Relaxed structures from a DFT study of Cd on In's site at the In core of the 30° Shockley partial in InP (F-43m)

They can include metastable forms and reference structures, such as a clean host or a free molecule. Learned potentials proposed many of the starting structures, and made any amorphous part.

The defect in the perfect supercell (CdIn287P288, charge +1), relaxed in r2SCAN:
576
Lattice="21.7031 -20.4618 0 21.7031 20.4618 0 0 0 16.707" pbc="T T T"
P 21.703 -17.906 0
In 24.114 -17.055 0
P 16.88 -14.494 0
P 24.113 -14.496 0.001
In 19.292 -13.643 0.001
In 26.524 -13.644 0.001
P 12.057 -11.086 0
P 19.291 -11.084 0.001
P 26.522 -11.087 0.002
In 14.468 -10.234 0
In 21.703 -10.233 0.001
In 28.935 -10.232 -0.001
P 14.469 -7.674 0
P 21.701 -7.674 0.001
P 28.927 -7.675 0.007
In 9.645 -6.823 0
In 16.88 -6.822 0.001
In 24.114 -6.824 0.001
P 9.646 -4.264 0
P 16.88 -4.262 0
P 24.116 -4.265 0
P 31.357 -4.274 -0.001
In 4.822 -3.413 0
In 12.057 -3.412 0
In 19.293 -3.411 0.001
In 26.53 -3.417 -0.001
P 4.824 -0.854 0
P 12.057 -0.852 0
P 19.292 -0.852 0
P 26.528 -0.857 0
P 33.76 -0.851 0.003
P 40.997 -0.855 -0.002
In 0 -0.004 0
In 7.234 -0.002 0
In 14.468 0.001 0
In 21.704 -0.001 0
In 28.941 -0.008 -0.001
P 7.235 2.556 0
P 14.468 2.56 0
P 21.703 2.557 0
P 28.938 2.553 -0.001
P 36.173 2.557 -0.001
In 9.645 3.411 0.001
In 16.879 3.413 0
In 24.115 3.408 0
In 31.349 3.405 0
In 38.584 3.407 0
P 9.646 5.968 0
P 16.878 5.971 -0.001
P 24.114 5.967 -0.001
P 31.349 5.965 -0.001
In 12.055 6.832 0
In 19.288 6.825 0
In 26.525 6.818 0
In 33.76 6.816 0
P 26.525 9.376 -0.001
In 21.698 10.232 0
In 28.936 10.228 0
In 14.47 10.259 0.01
P 14.469 12.793 -0.001
P 28.938 12.786 -0.001
In 16.856 13.626 0.009
In 24.112 13.639 -0.001
P 24.115 16.198 -0.001
In 20.497 -17.055 2.088
P 20.496 -14.496 2.089
P 27.732 -14.495 2.089
In 15.675 -13.644 2.089
In 22.908 -13.644 2.089
P 15.674 -11.085 2.089
P 22.907 -11.085 2.09
P 30.144 -11.083 2.087
In 18.086 -10.233 2.089
In 25.319 -10.234 2.09
P 10.852 -7.675 2.088
P 18.085 -7.673 2.089
P 25.314 -7.676 2.092
P 32.559 -7.669 2.082
In 13.262 -6.822 2.088
In 20.497 -6.822 2.09
In 27.726 -6.826 2.092
In 34.986 -6.841 2.073
P 6.029 -4.265 2.088
P 13.263 -4.263 2.088
P 20.498 -4.263 2.089
P 27.734 -4.266 2.089
P 34.964 -4.271 2.082
In 8.44 -3.413 2.088
In 15.674 -3.411 2.089
In 22.911 -3.413 2.089
In 30.15 -3.422 2.081
In 37.373 -3.422 2.079
P 1.207 -0.854 2.088
P 8.441 -0.854 2.088
P 15.674 -0.851 2.088
P 22.909 -0.854 2.088
P 30.145 -0.859 2.088
P 37.378 -0.858 2.085
In 3.618 -0.002 2.088
In 10.851 -0.001 2.089
In 18.086 0 2.088
In 25.322 -0.004 2.088
In 32.555 -0.004 2.089
In 39.788 -0.006 2.086
P 3.618 2.556 2.088
P 10.851 2.557 2.089
P 18.085 2.559 2.088
P 25.32 2.555 2.088
P 32.555 2.557 2.089
P 39.789 2.555 2.088
In 6.029 3.409 2.089
In 13.261 3.412 2.089
In 20.497 3.411 2.088
In 27.732 3.405 2.088
In 34.967 3.405 2.088
P 13.262 5.97 2.088
P 20.496 5.969 2.087
P 27.731 5.964 2.088
P 34.966 5.966 2.088
In 8.44 6.822 2.088
In 15.674 6.819 2.091
In 22.907 6.82 2.088
In 30.142 6.816 2.088
P 15.676 9.372 2.091
P 22.908 9.378 2.087
P 30.143 9.375 2.088
In 10.855 10.236 2.083
In 18.082 10.234 2.09
In 25.318 10.229 2.088
In 32.554 10.227 2.088
P 18.097 12.79 2.091
P 25.321 12.787 2.087
In 20.501 13.64 2.09
In 27.731 13.639 2.088
P 20.498 16.199 2.086
In 22.908 17.05 2.087
P 21.703 -17.906 4.176
In 24.114 -17.053 4.177
P 16.88 -14.496 4.177
P 24.114 -14.495 4.177
In 19.291 -13.644 4.177
In 26.526 -13.642 4.178
P 12.057 -11.086 4.176
P 19.29 -11.085 4.178
P 26.526 -11.085 4.178
In 14.468 -10.233 4.177
In 21.702 -10.233 4.178
In 28.939 -10.232 4.176
P 14.468 -7.674 4.177
P 21.7 -7.674 4.178
P 28.938 -7.674 4.177
In 9.646 -6.823 4.176
In 16.879 -6.822 4.177
In 24.112 -6.823 4.18
In 31.354 -6.828 4.17
P 9.647 -4.265 4.176
P 16.88 -4.262 4.177
P 24.115 -4.264 4.178
P 31.351 -4.267 4.175
P 38.582 -4.265 4.173
In 4.823 -3.412 4.176
In 12.057 -3.412 4.177
In 19.292 -3.411 4.177
In 26.528 -3.415 4.177
In 33.765 -3.421 4.169
P 4.824 -0.854 4.176
P 12.057 -0.853 4.177
P 19.292 -0.852 4.176
P 26.526 -0.856 4.177
P 33.761 -0.858 4.175
P 40.995 -0.855 4.175
In -0.001 -0.003 4.176
In 7.234 -0.001 4.177
In 14.468 0 4.177
In 21.704 -0.001 4.177
In 28.939 -0.007 4.176
In 36.173 -0.008 4.174
P 7.235 2.557 4.177
P 14.468 2.559 4.177
P 21.703 2.557 4.176
P 28.938 2.553 4.176
P 36.172 2.554 4.176
In 9.645 3.411 4.178
In 16.88 3.408 4.178
In 24.114 3.408 4.177
In 31.348 3.406 4.178
In 38.583 3.406 4.176
P 9.646 5.969 4.177
P 16.881 5.965 4.179
P 24.114 5.966 4.176
P 31.349 5.965 4.176
In 12.057 6.824 4.177
In 19.291 6.821 4.178
In 26.525 6.817 4.176
In 33.76 6.816 4.177
P 12.058 9.381 4.175
P 19.293 9.378 4.177
P 26.526 9.376 4.176
In 14.471 10.232 4.176
In 21.703 10.23 4.177
In 28.936 10.228 4.176
P 14.469 12.789 4.183
P 21.709 12.788 4.178
P 28.939 12.786 4.175
In 16.88 13.635 4.174
In 24.118 13.64 4.177
P 24.116 16.198 4.176
In 19.289 17.047 4.174
In 20.497 -17.054 6.265
P 20.497 -14.495 6.265
P 27.732 -14.494 6.266
In 15.674 -13.644 6.265
In 22.909 -13.643 6.266
P 15.673 -11.085 6.265
P 22.909 -11.085 6.266
P 30.144 -11.083 6.266
In 18.085 -10.232 6.266
In 25.321 -10.233 6.266
P 10.852 -7.675 6.265
P 18.084 -7.673 6.266
P 25.32 -7.674 6.266
P 32.553 -7.672 6.265
In 13.262 -6.822 6.265
In 20.495 -6.821 6.266
In 27.734 -6.825 6.266
In 34.967 -6.824 6.265
P 6.03 -4.265 6.264
P 13.263 -4.263 6.265
P 20.497 -4.263 6.266
P 27.733 -4.266 6.265
P 34.965 -4.264 6.263
In 8.44 -3.412 6.265
In 15.674 -3.411 6.266
In 22.91 -3.412 6.266
In 30.147 -3.418 6.265
In 37.377 -3.418 6.264
P 1.206 -0.854 6.264
P 8.441 -0.854 6.265
P 15.674 -0.852 6.266
P 22.909 -0.853 6.265
P 30.144 -0.857 6.264
P 37.378 -0.856 6.264
In 3.617 -0.002 6.265
In 10.851 0 6.265
In 18.087 -0.002 6.266
In 25.321 -0.003 6.266
In 32.556 -0.008 6.264
In 39.788 -0.005 6.264
P 3.618 2.557 6.265
P 10.852 2.558 6.266
P 18.087 2.556 6.266
P 25.32 2.556 6.265
P 32.555 2.553 6.264
P 39.789 2.555 6.264
In 6.028 3.41 6.266
In 13.262 3.412 6.266
In 20.498 3.41 6.266
In 27.732 3.405 6.265
In 34.966 3.405 6.264
P 13.262 5.97 6.266
P 20.498 5.967 6.265
P 27.731 5.965 6.265
P 34.966 5.965 6.265
In 8.44 6.822 6.266
In 15.674 6.821 6.266
In 22.909 6.819 6.266
In 30.142 6.817 6.265
P 15.675 9.377 6.266
P 22.91 9.377 6.265
P 30.143 9.376 6.264
In 10.854 10.232 6.266
In 18.086 10.231 6.265
In 25.32 10.229 6.265
In 32.554 10.228 6.265
P 18.089 12.789 6.264
P 25.325 12.786 6.264
In 20.499 13.64 6.264
In 27.734 13.639 6.265
P 20.498 16.198 6.264
In 22.908 17.05 6.264
P 14.469 12.79 8.346
P 21.704 -17.905 8.353
In 24.115 -17.053 8.354
P 16.88 -14.495 8.353
P 24.115 -14.495 8.354
In 19.292 -13.643 8.354
In 26.526 -13.642 8.355
P 12.057 -11.085 8.353
P 19.291 -11.084 8.354
P 26.526 -11.084 8.354
In 14.468 -10.233 8.354
In 21.703 -10.233 8.354
In 28.939 -10.232 8.357
P 14.468 -7.674 8.354
P 21.7 -7.674 8.353
P 28.938 -7.674 8.355
In 9.646 -6.823 8.354
In 16.879 -6.821 8.354
In 24.112 -6.823 8.353
In 31.354 -6.827 8.362
P 9.647 -4.264 8.353
P 16.88 -4.262 8.354
P 24.115 -4.264 8.354
P 31.351 -4.266 8.354
P 38.582 -4.265 8.354
In 4.823 -3.412 8.353
In 12.057 -3.412 8.354
In 19.292 -3.411 8.355
In 26.529 -3.414 8.355
In 33.765 -3.419 8.359
P 4.824 -0.854 8.353
P 12.058 -0.853 8.354
P 19.292 -0.852 8.355
P 26.526 -0.855 8.353
P 33.761 -0.856 8.352
P 40.995 -0.854 8.353
In -0.001 -0.003 8.353
In 7.234 -0.001 8.353
In 14.468 0.001 8.354
In 21.704 -0.001 8.355
In 28.939 -0.007 8.354
In 36.172 -0.007 8.354
P 7.235 2.557 8.354
P 14.468 2.559 8.354
P 21.703 2.557 8.354
P 28.938 2.553 8.353
P 36.172 2.554 8.352
In 9.645 3.412 8.354
In 16.88 3.409 8.354
In 24.115 3.408 8.355
In 31.348 3.406 8.351
In 38.583 3.407 8.353
P 9.646 5.969 8.355
P 16.881 5.966 8.354
P 24.114 5.966 8.354
P 31.349 5.966 8.352
In 12.057 6.825 8.355
In 19.291 6.821 8.354
In 26.525 6.817 8.354
In 33.76 6.817 8.353
P 12.058 9.382 8.357
P 19.293 9.378 8.353
P 26.526 9.376 8.354
In 14.471 10.233 8.356
In 21.703 10.231 8.353
In 28.936 10.228 8.354
P 21.71 12.788 8.35
P 28.939 12.786 8.354
In 16.88 13.636 8.354
In 24.118 13.64 8.352
P 24.116 16.198 8.352
In 19.289 17.047 8.354
In 20.497 -17.054 10.442
P 20.497 -14.495 10.441
P 27.732 -14.494 10.443
In 15.675 -13.643 10.441
In 22.909 -13.643 10.442
P 15.674 -11.084 10.442
P 22.907 -11.085 10.442
P 30.145 -11.082 10.445
In 10.851 -10.234 10.442
In 18.086 -10.232 10.442
In 25.319 -10.233 10.443
P 10.852 -7.675 10.442
P 18.085 -7.673 10.442
P 25.315 -7.675 10.44
P 32.559 -7.668 10.448
In 13.262 -6.822 10.442
In 20.497 -6.822 10.443
In 27.727 -6.825 10.441
P 6.03 -4.265 10.441
P 13.263 -4.263 10.442
P 20.498 -4.263 10.442
P 27.734 -4.265 10.442
P 34.964 -4.269 10.445
In 8.44 -3.412 10.442
In 15.674 -3.41 10.443
In 22.911 -3.413 10.443
In 30.151 -3.421 10.449
In 37.374 -3.42 10.448
P 1.208 -0.853 10.44
P 8.441 -0.854 10.441
P 15.675 -0.851 10.442
P 22.91 -0.854 10.442
P 30.145 -0.858 10.441
P 37.378 -0.856 10.442
In 3.618 -0.001 10.441
In 10.851 -0.001 10.442
In 18.086 0 10.444
In 25.322 -0.004 10.444
In 32.555 -0.003 10.439
In 39.788 -0.005 10.442
P 3.618 2.557 10.441
P 10.851 2.558 10.442
P 18.086 2.559 10.444
P 25.321 2.555 10.442
P 32.555 2.558 10.44
P 39.789 2.556 10.441
In 6.029 3.41 10.442
In 13.261 3.413 10.443
In 20.497 3.411 10.443
In 27.733 3.405 10.442
In 34.967 3.406 10.441
P 13.261 5.971 10.444
P 20.496 5.969 10.443
P 27.732 5.965 10.442
P 34.966 5.967 10.441
In 8.44 6.823 10.444
In 15.674 6.821 10.442
In 22.908 6.82 10.443
In 30.142 6.816 10.442
P 15.675 9.374 10.441
P 22.908 9.378 10.442
P 30.143 9.376 10.442
In 18.082 10.234 10.441
In 25.319 10.229 10.442
P 18.097 12.791 10.437
P 25.322 12.787 10.442
In 20.502 13.641 10.438
In 27.731 13.639 10.442
P 20.499 16.2 10.441
In 22.908 17.05 10.441
In 34.986 -6.838 10.457
In 10.855 10.237 10.45
P 21.704 -17.905 12.53
In 24.115 -17.054 12.53
P 16.88 -14.494 12.53
P 24.113 -14.496 12.53
In 19.292 -13.643 12.53
In 26.525 -13.643 12.531
P 12.057 -11.085 12.53
P 19.291 -11.084 12.53
P 26.523 -11.086 12.53
In 14.468 -10.233 12.53
In 21.703 -10.233 12.531
In 28.935 -10.232 12.535
P 14.469 -7.674 12.53
P 21.702 -7.674 12.531
P 28.928 -7.675 12.525
In 9.645 -6.823 12.53
In 16.88 -6.821 12.531
In 24.114 -6.824 12.532
P 9.646 -4.264 12.53
P 16.881 -4.262 12.53
P 24.116 -4.265 12.531
P 31.358 -4.272 12.53
P 38.583 -4.267 12.534
In 4.822 -3.412 12.53
In 12.057 -3.411 12.531
In 19.293 -3.411 12.531
In 26.531 -3.417 12.532
P 4.824 -0.854 12.53
P 12.058 -0.852 12.53
P 19.292 -0.852 12.531
P 26.528 -0.857 12.531
P 40.997 -0.854 12.529
P 33.759 -0.848 12.524
In 0.001 -0.003 12.529
In 7.234 -0.001 12.53
In 14.468 0.001 12.531
In 21.704 -0.001 12.531
In 28.942 -0.008 12.531
In 36.172 -0.005 12.531
P 7.235 2.557 12.53
P 14.468 2.561 12.531
P 21.703 2.558 12.531
P 28.939 2.553 12.53
P 36.173 2.558 12.529
In 9.645 3.411 12.531
In 16.879 3.414 12.532
In 24.115 3.409 12.531
In 31.349 3.405 12.53
In 38.584 3.408 12.53
P 9.646 5.969 12.532
P 16.878 5.972 12.533
P 24.114 5.967 12.53
P 31.349 5.965 12.53
In 12.056 6.832 12.533
In 19.289 6.826 12.531
In 26.525 6.818 12.53
In 33.76 6.817 12.53
P 12.059 9.387 12.538
P 19.288 9.382 12.531
P 26.526 9.376 12.53
In 21.698 10.232 12.53
In 28.936 10.228 12.53
In 14.469 10.261 12.525
P 14.47 12.795 12.528
P 21.703 12.79 12.53
P 28.938 12.787 12.53
In 16.857 13.627 12.52
In 24.113 13.64 12.53
P 24.115 16.198 12.529
In 19.284 17.046 12.53
In 31.351 -6.841 12.556
In 33.775 -3.417 12.55
In 20.5 -17.052 14.618
P 20.498 -14.493 14.619
P 27.727 -14.5 14.619
In 15.675 -13.644 14.619
In 22.91 -13.643 14.619
P 15.674 -11.084 14.619
P 22.907 -11.084 14.619
P 30.136 -11.094 14.62
In 10.851 -10.234 14.619
In 18.086 -10.233 14.619
In 25.32 -10.233 14.62
In 32.538 -10.206 14.621
P 10.852 -7.675 14.618
P 18.085 -7.673 14.619
P 25.318 -7.675 14.62
P 32.554 -7.673 14.619
In 13.263 -6.822 14.619
In 20.497 -6.822 14.62
In 27.733 -6.829 14.62
Cd 34.963 -6.824 14.62
P 6.03 -4.265 14.618
P 13.263 -4.263 14.619
P 20.498 -4.263 14.619
P 27.737 -4.268 14.619
P 34.971 -4.257 14.616
In 8.44 -3.412 14.619
In 15.675 -3.41 14.619
In 22.911 -3.413 14.62
In 30.155 -3.424 14.619
In 37.354 -3.412 14.617
P 1.206 -0.855 14.618
P 8.441 -0.853 14.618
P 15.675 -0.851 14.619
P 22.91 -0.854 14.619
P 30.147 -0.86 14.618
P 37.387 -0.845 14.617
In 3.616 -0.004 14.618
In 10.851 0 14.619
In 18.086 0 14.619
In 25.323 -0.004 14.619
In 32.559 -0.008 14.618
In 39.793 0.001 14.617
P 3.616 2.554 14.618
P 10.852 2.559 14.619
P 18.086 2.559 14.619
P 25.321 2.555 14.619
P 32.555 2.555 14.618
P 39.792 2.562 14.618
In 6.026 3.405 14.619
In 13.261 3.415 14.62
In 20.497 3.412 14.619
In 27.733 3.405 14.619
In 34.967 3.405 14.618
P 13.262 5.973 14.619
P 20.496 5.97 14.619
P 27.732 5.965 14.618
P 34.966 5.966 14.618
In 8.434 6.815 14.62
In 15.67 6.834 14.62
In 22.907 6.821 14.619
In 30.142 6.817 14.619
P 15.666 9.389 14.62
P 22.907 9.379 14.618
P 30.143 9.376 14.618
In 18.075 10.24 14.619
In 25.318 10.229 14.618
P 18.078 12.796 14.617
P 25.321 12.787 14.618
In 20.486 13.639 14.618
In 27.731 13.639 14.618
P 20.497 16.198 14.617
In 22.906 17.048 14.618
In 31.351 -6.843 16.683
P 38.582 -4.268 16.699
In 33.775 -3.42 16.685
In 36.171 -0.006 16.704
P 12.059 9.386 16.701
P 19.288 9.382 16.705
P 21.703 12.79 16.704
In 19.283 17.045 16.705
